amorphous Zr70La30 oxide by r²SCAN+rVV10 (remark: a learned potential made the glass; this method failed its lab check; its conductivities tend to be low) => κ$_{AF}$ at 300 K 0.886 W/mK, thermal diffusivity at 300 K 0.373 mm²/s
amorphous Si81Al12Zr7 oxynitride with 66% N by r²SCAN+rVV10 (remark: a learned potential made the glass; this method failed its lab check; its conductivities tend to be low) => Allen-Feldman thermal conductivity at 600 K 1.46 W/mK
amorphous In38Sn35Zn27 oxide by r²SCAN+rVV10 (remark: a learned potential made the glass) => average In Born effective charge Z* 3.31 e, average O Born effective charge Z* -2.11 e, average Sn Born effective charge Z* 4.00 e, average Zn Born effective charge Z* 2.18 e
amorphous Ti83Ta17 oxide by r²SCAN+rVV10 (remark: a learned potential made the glass; this method failed its lab check; its conductivities tend to be low) => κ$_{AF}$ at 300 K 1.07 W/mK, thermal diffusivity at 300 K 0.411 mm²/s
a-Si$_{0.5}$C$_{0.319}$N$_{0.181}$:H (6 at.% H, 2.497 g/cc) by r2SCAN meta-GGA (remark: a learned potential made the glass) => static dielectric constant ε$_0$ 10.150
amorphous tantalum-silicon-nitrogen (36 at.% Ta, 14 at.% Si and 50 at.% N) by r2SCAN meta-GGA (remark: a learned potential made the glass; this method failed its lab check) => κ$_{tot}$ at 100 K 0.670 W/mK, κ$_{tot}$ at 150 K 0.903 W/mK, κ$_{tot}$ at 200 K 1.11 W/mK, κ$_{tot}$ at 250 K 1.31 W/mK, κ$_{tot}$ at 400 K 1.88 W/mK, κ$_{tot}$ at 500 K 2.26 W/mK
a-Al$_{26.8}$Si$_{11}$O$_{62.2}$ by a learned potential => density (d) 2.707 g/cm³, number of atoms per unit volume 80.412 atoms/nm³, average cation coordination number 4.294
a-Si$_{24.3}$B$_{12.5}$O$_{55}$N$_{8.2}$ by r²SCAN+rVV10 (remark: a learned potential made the glass; the cells have voids) => v$_L$ 6.01 km/s, transverse sound velocity v$_t$ 3.48 km/s
a-Si$_{23.3}$Zr$_{8.1}$B$_{2.4}$O$_{66.3}$ by r²SCAN+rVV10 (remark: a learned potential made the glass; the cells have voids) => specific heat capacity in the harmonic approximation at 100 K 0.237 J/(g K), specific heat capacity in the harmonic approximation at 150 K 0.364 J/(g K), specific heat capacity in the harmonic approximation at 200 K 0.468 J/(g K), specific heat capacity in the harmonic approximation at 250 K 0.555 J/(g K), specific heat capacity in the harmonic approximation at 300 K 0.627 J/(g K), specific heat capacity in the harmonic approximation at 400 K 0.735 J/(g K)
a-Ta$_{19.5}$Hf$_{10.5}$O$_{69.9}$ by r²SCAN+rVV10 (remark: a learned potential made the glass) => high-frequency dielectric constant 4.18, static dielectric constant ε$_0$ 17.1
a-Nb$_2$O$_5$, Cl-for-O substitution, site-averaged by HSE06 hybrid DFT (remark: this method failed its lab check; a learned potential made the glass) => effective U for charge state 0 0.16 eV
amorphous Si64Ca36 oxynitride with 29% N by r²SCAN+rVV10 (remark: a learned potential made the glass; this method failed its lab check; its conductivities tend to be low) => Allen-Feldman thermal conductivity at 600 K 1.04 W/mK
non-crystalline Si–Y–O–N (35.6 at.% Si, 5.8 at.% Y, 16.4 at.% O and 42.2 at.% N) by r²SCAN+rVV10 (remark: a learned potential made the glass) => specific heat capacity in the harmonic approximation at 100 K 0.179 J/(g K), specific heat capacity in the harmonic approximation at 150 K 0.311 J/(g K), specific heat capacity in the harmonic approximation at 200 K 0.429 J/(g K), specific heat capacity in the harmonic approximation at 250 K 0.532 J/(g K), specific heat capacity in the harmonic approximation at 300 K 0.617 J/(g K), specific heat capacity in the harmonic approximation at 400 K 0.745 J/(g K)
a-Al$_{16.5}$Si$_{12}$Sc$_9$O$_{62.4}$ by r2SCAN meta-GGA (remark: a learned potential made the glass) => energy of formation -3.174 eV per atom
amorphous germanium-arsenic-tellurium (32 at.% Ge, 32 at.% As and 36 at.% Te) by r²SCAN+rVV10 (remark: a learned potential made the glass) => mass per unit volume 5.275 g/cm³, E 30.880 GPa, mean coordination 2.987, bond length (mean) 2.586 angstrom, formation energy E$_f$ 0.082 eV per atom
a-TeO$_2$, Cl interstitial defect by HSE06 hybrid DFT (remark: this method failed its lab check; a learned potential made the glass) => standard deviation over sites of the 0/-1 transition level above the valence band edge 0.20 eV